Calculated properties

ordered In1.5Ga0.5O3 [Ia-3] by a fit to the RPA's screening (on r²SCAN's bands) => range-separation parameter 1.41 Å⁻¹
Mg2Ge3O8 [C2/m] by a fit to the RPA's screening (on r²SCAN's bands) => range-separation parameter 1.47 Å⁻¹
Na2BeB2O5 [C2/c] by a fit to the RPA's screening (on r²SCAN's bands) => range-separation parameter 1.42 Å⁻¹
InB3O6 [C2] by a fit to the RPA's screening (on r²SCAN's bands) => range-separation parameter 1.38 Å⁻¹
sodium gallium telluride (NaGaTe2) [I4/mcm] by a fit to the RPA's screening (on r²SCAN's bands) => range-separation parameter 1.14 Å⁻¹
Cd2Ge2AsP3 [C2] by a fit to the RPA's screening (on r²SCAN's bands) => range-separation parameter 1.21 Å⁻¹
Ga2AlAsSe3 [Cm] by a fit to the RPA's screening (on r²SCAN's bands) => range-separation parameter 1.18 Å⁻¹
ordered MgSnAs0.5P1.5 [C2] by a fit to the RPA's screening (on r²SCAN's bands) => range-separation parameter 1.16 Å⁻¹
barium bismuth oxide (BaBi2O4) [C2/m] by a fit to the RPA's screening (on r²SCAN's bands) => range-separation parameter 1.23 Å⁻¹
magnesium aluminum oxide (Mg7Al22O40) [Cm] by a fit to the RPA's screening (on r²SCAN's bands) => range-separation parameter 1.44 Å⁻¹
ordered Mg0.25Cd0.25Zn0.5S [I-42m] by a fit to the RPA's screening (on r²SCAN's bands) => range-separation parameter 1.24 Å⁻¹
ordered CdTe0.875Se0.125 [F-43m] by a fit to the RPA's screening (on r²SCAN's bands) => range-separation parameter 1.13 Å⁻¹
monoclinic Li2SnO3 [C2/c] by a fit to the RPA's screening (on r²SCAN's bands) => range-separation parameter 1.40 Å⁻¹
barium lanthanum oxide (Ba3La4O9) [R3] by a fit to the RPA's screening (on r²SCAN's bands) => range-separation parameter 1.33 Å⁻¹
cesium magnesium bromide (Cs4MgBr6) [R-3c] by a fit to the RPA's screening (on r²SCAN's bands) => range-separation parameter 1.18 Å⁻¹
K3GeTe3 [C2/c] by a fit to the RPA's screening (on r²SCAN's bands) => range-separation parameter 1.09 Å⁻¹
B31AsN32 [Imm2] by a fit to the RPA's screening (on r²SCAN's bands) => range-separation parameter 1.37 Å⁻¹
copper cadmium gallium telluride (CuCd2GaTe4) [I-42m] by a fit to the RPA's screening (on r²SCAN's bands) => range-separation parameter 1.17 Å⁻¹
silver titanium sulfide (Ag8TiS6) [Pna21] by a fit to the RPA's screening (on r²SCAN's bands) => range-separation parameter 1.32 Å⁻¹
magnesium mercury telluride (MgHg2Te3) [P3m1] by a fit to the RPA's screening (on r²SCAN's bands) => range-separation parameter 1.10 Å⁻¹
ordered AgTe0.5S1.5 [Cc] by a fit to the RPA's screening (on r²SCAN's bands) => range-separation parameter 1.27 Å⁻¹
Mg3Zn12SnSe16 [I-4m2] by a fit to the RPA's screening (on r²SCAN's bands) => range-separation parameter 1.18 Å⁻¹
ilmenite NaBiO3 [R-3] by a fit to the RPA's screening (on r²SCAN's bands) => range-separation parameter 1.27 Å⁻¹
magnesium indium sulfide [P4122] by a fit to the RPA's screening (on r²SCAN's bands) => range-separation parameter 1.24 Å⁻¹
strontium copper scandium sulfide (SrCuScS3) [Cmcm] by a fit to the RPA's screening (on r²SCAN's bands) => range-separation parameter 1.31 Å⁻¹
calcium hafnium oxide (Ca6HfO8) [Fm-3m] by a fit to the RPA's screening (on r²SCAN's bands) => range-separation parameter 1.40 Å⁻¹
indium aluminum selenide (InAlSe3) [P61] by a fit to the RPA's screening (on r²SCAN's bands) => range-separation parameter 1.17 Å⁻¹
In2Ti2O7 [C2/m] by a fit to the RPA's screening (on r²SCAN's bands) => range-separation parameter 1.34 Å⁻¹
Na2Mg2O3 [P21/c] by a fit to the RPA's screening (on r²SCAN's bands) => range-separation parameter 1.27 Å⁻¹
magnesium orthoborate [Pnnm] by a fit to the RPA's screening (on r²SCAN's bands) => range-separation parameter 1.46 Å⁻¹
RuSbS [P21/c] by a fit to the RPA's screening (on r²SCAN's bands) => range-separation parameter 1.39 Å⁻¹
BaCdSbF [P4/nmm] by a fit to the RPA's screening (on r²SCAN's bands) => range-separation parameter 1.21 Å⁻¹